Crystal; Space group; System; Method; Remark; Result
barium carbide BaC₂; C2/c; Cs atom occupying a Ba lattice site (Cs(Ba)), Cs doping level: 25%; r²SCAN; -; "lattice parameter a 8.169 Å; unit cell dimension b 4.608 Å; cell parameter along the c axis 8.597 Å; average distance from the dopant site to its 8 nearest neighbors 3.462 Å; change in average atomic volume 6.741 %"
NaSrVF6; P312; neutral V interstitial, 27-atom cell, from the pure elements; r2SCAN+D3(BJ)-ATM; -; formation energy 0.9 eV
H3Fe2O3Cl; R-3m; Cu substituting for Fe (4-fold site), 1 in 8; PBEsol; -; "density of electronic states g(E) within roughly 0.4 eV on either side of the Fermi level 0.503 states/eV per atom; DOS spin polarization near EF -93.09 %; net magnetic moment of the simulation cell (spin only) 29 μ_B; largest local spin magnetic moment μ_spin 3.638 μ_B"
MnP-type GePt; Pnma; (1 1 0)-oriented surface, 7.8 Å thick film; MACE-MPA-0 (machine-learned potential); -; surface formation energy 1.1 J/m^2
Ag₇HgAl₄ intermetallic; C2/m; distant pair; rev-vdW-DF2; doubtful: it includes the strain energy of another functional's geometry; pair interaction energy (negative = attractive) 0.041 eV
TiPdAl intermetallic; P6₃/mmc; -; EAM (force field); without LO-TO splitting; maximum zone-center phonon frequency (no LO-TO splitting) 289 1/cm
cesium yttrium cadmium bromide CsYCdBr₆; P312; -; r²SCAN; -; ΔEf -1.9 eV/atom
SrAu₅Zn intermetallic; -; film with its surfaces parallel to the (100) planes, approx. thickness 11 Å, Pd instead of the outermost Au; HSE06; doubtful; density of electronic states g(E) within roughly 0.2 eV on either side of the Fermi level 0.297 states/eV per atom
GeP; R-3m; sheet, 3 layers; HISS; -; ionization potential 5.6 eV
MgO₃Si post-perovskite; -; Cr atom occupying a Si lattice site (Cr(Si)), 1 of 12 replaced; rMS-RPBEl; doubtful: it includes the strain energy of another functional's geometry; substitution energy E_sub 2.3 eV
ScZr₂Rh₄Zn intermetallic; R-3m; Au atom occupying a Zn lattice site (Au(Zn)), 1 of 4 replaced; r²SCAN; -; "lattice parameter a 4.520 Å; cell parameter along the c axis 22.18 Å; average distance from the dopant site to its 14 nearest neighbors 2.965 Å; change in average atomic volume 0.476 %"
HfSe₃Te₃Zr₂; -; Sb atom occupying a Te lattice site (Sb(Te)) (site 3 of 3) in a sheet, 1 of 9 replaced; vdW-DF3-opt2; -; density of electronic states g(E) within roughly 0.4 eV on either side of the Fermi level 0.225 states/eV per atom
MgZn2Se2Te; P3m1; neutral Se vacancy (site 2 of 4), 48-atom cell, from the pure elements; PBEsol; -; formation energy 3.6 eV
wurtzite-derived Mg₂N₃P; -; Cd atom occupying a P lattice site (Cd(P)), Cd doping level: 12.5%; r²SCAN; -; "net magnetic moment of the simulation cell (spin only) 3 μ_B; largest local spin magnetic moment μ_spin 0.693 μ_B"
Cu₃Au₅ intermetallic; Amm2; -; r²SCAN; doubtful; ΔH_mix from the P63/mmc end members Cu and Au -24.53 meV atom⁻¹
Sc2Zn3Al; P63/mmc; neutral Zn vacancy, 36-atom cell; r²SCAN; -; density of electronic states g(E) within roughly 0.4 eV on either side of the Fermi level 0.718 states/eV per atom
ScZr₂Au₆ intermetallic; C2/m; -; vdW-DF-C09; -; density of electronic states g(E) within roughly 0.4 eV on either side of the Fermi level 0.457 states/eV per atom
Sr₃Sn₅ intermetallic; Cmcm; -; r²SCAN; -; bulk modulus B0 36 GPa
B₂Li₂S₅; Cmcm; C atom occupying a B lattice site (C(B)), 1 of 8 replaced; HSE06; -; "calculated largest eigenvalue gap in the neighborhood of the Fermi level 1.587 eV; calculated occupied-unoccupied gap 1.587 eV; net magnetic moment of the simulation cell (spin only) 1 μ_B; largest local spin magnetic moment μ_spin 0.390 μ_B"
Ti₈CdCu₃ intermetallic; C2/m; -; PET-MAD-S 1.6 (machine-learned potential); doubtful: the cell and its end members may not have kept one structure; mixing enthalpy with respect to I4/mmm Ti₂Cu and I4/mmm Ti₂Cd 42.21 meV atom⁻¹
ScTiCu₄In₂ intermetallic; P4/mmm; neutral In vacancy (V(In)) (site 1 of 2), supercell size: 32 atoms, reference: pure elements; LDA; doubtful: it includes the strain energy of another functional's geometry; formation energy 2.7 eV
Ca₃CuN₂O; P4/mmm; -; MACE-MPA-0 (machine-learned potential); -; "Voigt–Reuss–Hill shear modulus 37.93 GPa; E_Hill 98.70 GPa; c11 145.6 GPa; c12 56.60 GPa; c13 31.59 GPa; c33 217.0 GPa"
Al₂Ga₄PSb₅; P3m1; Ge atom occupying a Ga lattice site (Ge(Ga)) (site 4 of 4), 1 of 12 replaced; HSE06; doubtful: it includes the strain energy of another functional's geometry; substitution energy E_sub 1.4 eV
copper gallium aluminum oxide CuGa₄AlO₈; F-43m; neutral Al antisite on the Ga site (Al(Ga)), supercell size: 28 atoms, reference: pure elements; SevenNet-0 (machine-learned potential); -; formation energy -2.9 eV